- ordered PdSi₀.₅Ge₀.₅ [Pmc2₁, #26]: DFT (PBE) (remark: doubtful: it includes the strain energy of another functional's geometry) enthalpy of mixing ΔH_mix from the Pnma end members PdGe and PdSi 15.41 meV/atom